According to rev-vdW-DF2, the band of the rock of CH3 bonded to N (mixed with the rock of CH3 bonded to C; the higher in wavenumber of 2 such; 3 modes per cell) at the reacting site before the step O-H* + O-Hf(NEtMe)3* → (O)2Hf(NEtMe)2* + HNEtMe (earlier: Hf(NEtMe)4 binds at O-H and loses NEtMe as HNEtMe) on amorphous SiO2 surface model (OH coverage = 4.1 nm⁻²) (1.5 nm² cell) (remark: not checked against measurements; one small patch, and a learned potential made the glass) has an I_IR per cell (E ⊥ surface) of 18 km/mol.